Computed values

According to transition-state theory on r²SCAN+rVV10, one Kr atom in a-SiO2 with a low mass density (bottleneck geometry for a single cell: centre to nearest atom of the empty glass 2.87 Å, ring composition 10 Si and 10 O, shortest guest–glass separation Kr···O 3.01 Å) (remark: not checked against measurements; the glass is a bond-switching model; uncertain by an order of magnitude or more; a real film may be far more permeable) has a log10(P in mol/m/s/Pa) for the given cell, dilute-gas regime, 200 °C of -14.3, a log10(P in mol/m/s/Pa) for the given cell, dilute-gas regime, 400 °C of -14.1 and a log10(P in mol/m/s/Pa) for the given cell, dilute-gas regime, 900 °C of -14.0. According to PBEsol, the non-polar Pbcn phase of HfO2 with 3.12% of the cations replaced by Ba and 1.56% of the O sites vacant for charge compensation (in-plane lattice fixed to the polar phase's (001) plane at -2% biaxial strain, most stable orientation of this phase, one Hf31BaO63 special quasirandom structure) (remark: not checked against measurements) has a smallest pseudocubic lattice constant of 4.920 Å, a pseudocubic lattice parameter b_pc, with a_pc ≤ b_pc ≤ c_pc of 5.144 Å and a longest pseudocubic lattice constant of 5.727 Å. According to rev-vdW-DF2, the bond-breaking step MoO2Br2* → MoOBr2* + O* on oxygen-precovered molybdenum (110), 8.0 O nm⁻² (periodic surface cell of 1.12 square nanometres) (remark: this method puts whole depositions too far uphill; the layer rearranges into a higher form than its reference, and a lower one may exist; it may split as it lands) has a reaction energy relative to isolated adsorbed species, without coadsorbate interactions of 0.08 eV. At the HSE06-D3(BJ)//r²SCAN+rVV10 level, the etch step (*Si)SnF3 + HF(g) → *SiH + SnF4(g) (HF breaking the last Sn-Si back bond; once the site has reacted with 2 F2; Sn in place of the reacting Si atom) on Si(100)-(2×1):F with one F per dimer atom (lateral cell size: 1.18 nm²) (remark: its k-points omit Γ, so the gap may be too wide) shows a calculated thin-slab energy gap before the reaction step, taking surface states into account of 2.09 eV, a pre-reaction highest occupied energy level of the slab with respect to vacuum of -7.54 eV, a slab LUMO energy vs. vacuum before the reaction step of -5.46 eV and a calculated transition-state bandgap of the thin slab with surface states of 2.06 eV.